Crystal, Space group, System, Method, Computed smallest direct gap [eV]
orthorhombic SrPtH4, Immm, "(001) surface plane, t_film = 3.5 Å", DFT (PBEsol), 1.620